| crystal | space group | system | theory | result |
|---|---|---|---|---|
| ZrTaC2 | P4/nmm | 2 + 2 superlattice | PBEsol | calculated density 10.45 g/cm^3; mean NN distance 2.216 Å; lattice constant a 3.217 Å; c-axis lattice parameter 9.094 Å; average distance from Zr to its 6 nearest neighbors 2.298 Å; average distance from Ta to its 6 nearest neighbors 2.251 Å |
| ScGa2AlN4 | Cmmm | - | LDA | Debye temperature from elastic constants 814.4 K |